Within r2SCAN meta-GGA, Er3Tl4 in No. 148 is found to have a formation energy per atom of -0.38 eV/atom.
Within HSE06 hybrid DFT, CaMg2Al2N4 in Cm is found to have a volume per atom of 11.9 Å3/atom.
ScNbRu2 in No. 225 was studied in r2SCAN meta-GGA, where its electrical resistivity of a square nanowire 8 nm wide at 300 K (r2SCAN, with any SOC correction) equals 48.3 micro-ohm cm, its τ_Drude (300 K, r2SCAN, SOC-corrected where applicable) equals 69.3 fs, its resistivity due to phonon scattering at 77 K, calculated with Ziman's formula equals 1.00 micro-ohm cm, its Drude plasma energy at the r2SCAN level, with any correction for the spin-orbit interaction equals 2.86 eV, its (1/ρ)(dρ/dT) of the phonon-limited resistivity at 300 K in r2SCAN with any SOC correction equals 0.379 % per K and its resistivity along the most resistive direction divided by that along the least resistive (r²SCAN, any spin-orbit correction included) equals 1.00.
Within HSE06 hybrid DFT, Sb4S5 in No. 4 is found to have a theoretical minimum vertical gap between the valence and conduction bands of 2.16 eV.
Within r2SCAN meta-GGA, Sc4MgIn3 in No. 139 is found to have a net magnetization of 0.00 Bohr magnetons per atom.
chalcopyrite Ga0.5Al0.5As was studied in r2SCAN meta-GGA, where its net magnetization equals 0.00 Bohr magnetons per atom.
the (010) MgVO3 surface in No. 63 was studied in r2SCAN meta-GGA, where its surface energy equals 0.88 J/m2.
Nd2CF2 in P-3m1 was studied in rev-vdW-DF2, where its volume per atom equals 16.8 Å3/atom.